First-principles data

We ran r2SCAN on TiMoN in C2 (remark: doubtful: it includes the strain energy of another functional's geometry) and found that its energy of formation is -0.93 eV per atom.
We ran PBE on monoclinic Bi<sub>4</sub>PO<sub>4</sub>I in C2/m and found that its mean distance from the I site to its 4 nearest neighbours is 3.442 Å.
We ran PBE on Cs2LiSbBr6 in Amm2 (+2.25% shear strain between [001] and [100]) and found that its calculated band gap is 0.59 eV.
When monoclinic PbZn<sub>2</sub>SeTe<sub>2</sub> in Cm is calculated with MACE-MPA-0 (machine-learned potential), the energy of formation is -0.42 eV per atom.
We ran PBEsol on C54 TiGe2 in Fddd (-2.25% biaxial strain in the (001) plane, other dimensions held) and found that its density of states within about 0.2 eV of the Fermi level is 0.360 states/eV per atom, its energy relative to the unstrained cell is 16.35 meV/atom and its mean in-plane stress, positive in tension is -7.295 GPa.
We ran PBEsol on tetragonal Zr<sub>2</sub>HfS<sub>6</sub> in I4/mmm (under 6 GPa) and found that its volume is 18.7 Å³ per atom.
When Sn3Ge3As8 in R3 (-2% uniaxial strain along [0001]) is calculated with PBE, the volume is 25.9 Å³ per atom.
We ran PBE on trigonal KTlCl<sub>2</sub> in P-3m1 and found that its volume is 33.5 Å³ per atom.
We ran vdW-DF-cx on Si3CGe2 in I-4m2 and found that its volume is 17.5 Å³ per atom.
We ran HSE06 on a freestanding sheet of GeSb<sub>2</sub>Se<sub>2</sub>Te<sub>2</sub> (uniaxial strain ε<sub>xx</sub> = +0.75%, x ∥ shortest lattice vector) (remark: doubtful: the step to a band edge, which was taken from another method's bands, may not hold here) and found that its calculated smallest direct gap is 0.951 eV.
We ran WC on WC-type NbN (remark: doubtful: it includes the strain energy of another functional's geometry) and found that its energy relative to the I41md structure is -29.64 meV/atom.
When monoclinic PdPtSi<sub>2</sub> in P2<sub>1</sub>/m is calculated with PBEsol (remark: doubtful: the k-mesh, or the interpolation on it, may be too coarse), the density of states within about 0.2 eV of the Fermi level is 0.235 states/eV per atom.
When Ta2Ti2CN3 in Cm is calculated with PBEsol, the density is 9.015 g/cm³, the mean distance to the nearest neighbour is 2.045 Å, the lattice constant a is 10.56 Å, the lattice constant b is 3.560 Å, the lattice constant c is 6.185 Å and the β of the conventional cell is 125.8 °.
We ran MACE-MPA-0 (machine-learned potential) on tetragonal AuCuAl<sub>4</sub> in I422 ([001] axis strained uniaxially by -1%) and found that its energy relative to the unstrained cell is 0.794 meV/atom and its uniaxial stress, positive in tension is -1.588 GPa.
We ran HSE06@PBE on a freestanding sheet of GeSe (ε<sub>xx</sub> = +2.25%, other strain components zero, x ∥ shortest lattice vector) and found that its electron affinity is 3.32 eV.
When β-Sn<sub>3</sub>N<sub>4</sub> in P6<sub>3</sub>/m is calculated with PBEsol, the lattice constant a is 8.831 Å, the lattice constant c is 3.436 Å, the density is 5.898 g/cm³, the mean distance to the nearest neighbour is 2.030 Å, the shortest distance from Sn to its first shell of neighbours is 2.025 Å and the longest distance from Sn to its first shell of neighbours is 2.063 Å. As measured, Sn3N4 (γ, spinel, Fd-3m) has a density of 7.42 g/cm³.